Computed values

r²SCAN run on Na7EuBe8GeO4(AsO4)7 (space group C2) (remark: the magnetic order is undecided) finished: highest magnetic moment on any atom = 6.73 μ_B, magnetisation μ_0M = 0.12 T, energy change from FM to the most stable non-FM ordering = 0.0 meV per magnetic atom
r²SCAN+U run on MnV2O7 (space group R-3, rhombohedral) finished: highest magnetic moment on any atom = 2.55 μ_B, magnetisation μ_0M = 0.00 T, energy change from FM to the most stable non-FM ordering = -1 meV per magnetic atom
r²SCAN run on Ba6Mo5O20(AsO4) (space group P-1, triclinic) (remark: the magnetic order is undecided) finished: highest magnetic moment on any atom = 0.46 μ_B, magnetisation μ_0M = 0.02 T, energy change from FM to the most stable non-FM ordering = 0.0 meV per magnetic atom
r²SCAN run on La7O7(O2)4 (space group Cm, monoclinic) (remark: the magnetic order is undecided) finished: highest magnetic moment on any atom = 0.35 μ_B, magnetisation μ_0M = 0.03 T, energy change from FM to the most stable non-FM ordering = 0.0 meV per magnetic atom
r²SCAN run on Mn8Co13Sb8 (space group R3m) finished: highest magnetic moment on any atom = 3.63 μ_B, magnetisation μ_0M = 1.11 T, absolute DOS spin polarization at E_F = 85 %, energy change from FM to the most stable non-FM ordering = 35 meV per magnetic atom
r²SCAN run on Gd10Lu3Sc3O24 (space group P-1) finished: highest magnetic moment on any atom = 6.84 μ_B, magnetisation μ_0M = 0.00 T, energy change from FM to the most stable non-FM ordering = -4 meV per magnetic atom
r²SCAN run on Sr7CuIr16O48 (space group P31m, trigonal) finished: highest magnetic moment on any atom = 0.73 μ_B, magnetisation μ_0M = 0.08 T, energy change from FM to the most stable non-FM ordering = -33 meV per magnetic atom
r²SCAN run on Fe2Al5 (space group P63/mmc, hexagonal) finished: highest magnetic moment on any atom = 1.89 μ_B, magnetisation μ_0M = 0.00 T, absolute DOS spin polarization at E_F = 0.00 %, energy change from FM to the most stable non-FM ordering = -70 meV per magnetic atom
r²SCAN run on RbCuGaSb2O8 (space group Pm, monoclinic) finished: highest magnetic moment on any atom = 0.70 μ_B, magnetisation μ_0M = 0.00 T, energy change from FM to the most stable non-FM ordering = -12 meV per magnetic atom
r²SCAN run on V3WC4 (space group Pm-3m) (remark: the magnetic order is undecided) finished: highest magnetic moment on any atom = 0.39 μ_B, magnetisation μ_0M = 0.00 T, absolute DOS spin polarization at E_F = 0.00 %, energy change from FM to the most stable non-FM ordering = -5 meV per magnetic atom
r²SCAN run on YCoC2 (space group P41, tetragonal) (remark: the magnetic order is undecided) finished: highest magnetic moment on any atom = 0.30 μ_B, magnetisation μ_0M = 0.00 T, energy change from FM to the most stable non-FM ordering = -3 meV per magnetic atom
r²SCAN run on VP2 (space group I4/mcm, tetragonal) finished: highest magnetic moment on any atom = 1.07 μ_B, magnetisation μ_0M = 0.00 T, absolute DOS spin polarization at E_F = 0.00 %, energy change from FM to the most stable non-FM ordering = -98 meV per magnetic atom
r²SCANh run on Ti5Sn17Sb2O48 (space group C2, monoclinic) finished: highest magnetic moment on any atom = 0.67 μ_B, magnetisation μ_0M = 0.03 T
r²SCAN run on Li15GdCO7 (space group Cm, monoclinic) (remark: the magnetic order is undecided) finished: highest magnetic moment on any atom = 6.86 μ_B, magnetisation μ_0M = 0.36 T, energy change from FM to the most stable non-FM ordering = 0.0 meV per magnetic atom
r²SCAN run on K3LaIrO6 (space group R-3c, rhombohedral) finished: highest magnetic moment on any atom = 1.11 μ_B, magnetisation μ_0M = 0.00 T, energy change from FM to the most stable non-FM ordering = -13.1 meV per magnetic atom
r²SCAN run on Mg3Hf4NbN8 (space group P-4m2, tetragonal) (remark: the magnetic order is undecided) finished: highest magnetic moment on any atom = 0.13 μ_B, magnetisation μ_0M = 0.00 T, absolute DOS spin polarization at E_F = 0.00 %, energy change from FM to the most stable non-FM ordering = -1 meV per magnetic atom
r²SCAN run on CoCuGa2 (space group P4/mmm, tetragonal) finished: highest magnetic moment on any atom = 0.99 μ_B, magnetisation μ_0M = 0.00 T, absolute DOS spin polarization at E_F = 0.00 %, energy change from FM to the most stable non-FM ordering = -14.7 meV per magnetic atom
r²SCAN run on TaCoNi2 (space group Cmcm) finished: highest magnetic moment on any atom = 1.05 μ_B, magnetisation μ_0M = 0.00 T, absolute DOS spin polarization at E_F = 0.00 %, energy change from FM to the most stable non-FM ordering = -31.7 meV per magnetic atom
r²SCAN run on Fe3Zn (space group Fm-3m, cubic) finished: highest magnetic moment on any atom = 2.89 μ_B, magnetisation μ_0M = 1.90 T, absolute DOS spin polarization at E_F = 18 %, energy change from FM to the most stable non-FM ordering = 124 meV per magnetic atom
r²SCAN+U run on FeAl(AsO4)2 (space group C2) finished: highest magnetic moment on any atom = 3.84 μ_B, magnetisation μ_0M = 0.00 T, energy change from FM to the most stable non-FM ordering = -1 meV per magnetic atom
r²SCAN run on Li2CoN (space group P6/mmm, hexagonal) finished: highest magnetic moment on any atom = 1.44 μ_B, magnetisation μ_0M = 0.00 T, absolute DOS spin polarization at E_F = 0.00 %, energy change from FM to the most stable non-FM ordering = -394 meV per magnetic atom
r²SCAN run on V13S24 (space group P-31m, trigonal) (remark: the magnetic order is undecided) finished: highest magnetic moment on any atom = 1.79 μ_B, magnetisation μ_0M = 0.30 T, absolute DOS spin polarization at E_F = 100 %, energy change from FM to the most stable non-FM ordering = 4 meV per magnetic atom
r²SCAN run on VPd2 (space group Immm, orthorhombic) finished: highest magnetic moment on any atom = 1.57 μ_B, magnetisation μ_0M = 0.00 T, absolute DOS spin polarization at E_F = 0.00 %, energy change from FM to the most stable non-FM ordering = -121 meV per magnetic atom
r²SCAN run on Ba2SrCaU4Pt8 (space group Cmm2, orthorhombic) finished: highest magnetic moment on any atom = 2.21 μ_B, magnetisation μ_0M = 0.00 T, absolute DOS spin polarization at E_F = 0.00 %, energy change from FM to the most stable non-FM ordering = -16 meV per magnetic atom